First-principles data

Formula & Symmetry & System & Method & Remark & Highest optical phonon frequency at Γ [1/cm] \\
\hline
MgZrPd & P-62m, no. 189 & - & GGA-PBEsol & without LO-TO splitting & 321 \\
Zr2VReGe2 & P-4m2, no. 115 & - & DFT-LDA & without LO-TO splitting & 302 \\
Ni2Cu2InSb & P-6m2 & - & GGA-PBEsol & without LO-TO splitting & 225 \\
Bi2CN2O2 & P-3m1 & - & SevenNet-l3i5 (machine-learned potential) & without LO-TO splitting & 2044 \\
Mg4ZnCdSe6 & C2 & - & MACE-MPA-0 (machine-learned potential) & without LO-TO splitting & 265 \\
Ni3Cu7 & Cm, no. 8 & - & EAM (force field) & without LO-TO splitting & 281 \\
SnPAs2 & R3m, no. 160 & - & r2SCAN+rVV10 & without LO-TO splitting & 357 \\
SnGeTe4 & P-42c, no. 112 & - & r²SCAN & doubtful: it relaxed to a cell whose proportions differ from the given one's by over 8%; without LO-TO splitting & 247 \\
SrMg2P2O8 & R-3, no. 148 & - & MACE-MPA-0 (machine-learned potential) & without LO-TO splitting & 1098 \\
W8Al & Immm, no. 71 & - & SevenNet-0 (machine-learned potential) & without LO-TO splitting & 286 \\
Co2AgSb4 & R-3m, no. 166 & - & HSE & without LO-TO splitting & 226 \\
Cu2Au2In3Sn & Pmm2, no. 25 & - & PET-OMat-S (machine-learned potential) & without LO-TO splitting & 165 \\
InGa4Al2As7 & R3m, no. 160 & - & MACE-MPA-0 (machine-learned potential) & without LO-TO splitting & 336 \\
SrZrF6 & Fm-3m & - & PET-OMat-S (machine-learned potential) & without LO-TO splitting & 601 \\
Ga7P2N2Sb3 & R3m, no. 160 & - & PET-OMat-S (machine-learned potential) & without LO-TO splitting & 585 \\
V2TaC2 & C2/c, no. 15 & - & PET-OMat-S (machine-learned potential) & without LO-TO splitting & 737 \\
BaBiCuS3 & Cmcm & - & MACE-MPA-0 (machine-learned potential) & without LO-TO splitting & 291 \\
UFeSn & P-62m & - & PET-OMat-S (machine-learned potential) & without LO-TO splitting & 269 \\
Ta3MoN2 & P3m1, no. 156 & - & PET-MAD-S 1.6 (machine-learned potential) & without LO-TO splitting & 554 \\
UBi2O6 & P-3m1, no. 164 & +3% biaxial strain in the (0001) plane & r2SCAN+D4 & without LO-TO splitting & 653 \\
GaCu2Ag & P4/mmm, no. 123 & - & HSE & without LO-TO splitting & 198 \\
Cd6Co & R-3, no. 148 & - & r²SCAN & doubtful: the cell isn't fully relaxed; without LO-TO splitting & 148 \\
SnGaCl5 & Immm, no. 71 & - & SevenNet-l3i5 (machine-learned potential) & without LO-TO splitting & 254 \\
Ga4Al3Sb2As5 & Imm2, no. 44 & - & PET-OMAD-S (machine-learned potential) & without LO-TO splitting & 365 \\